DFT results

1. Y5ScP2As3Sb (Cm, #8): HSE06 calculated band gap 0.00 eV
2. NiSi2 (Fm-3m, #225), (311) slab, 19.5 Å thick layer: LDA calculated band gap 0.00 eV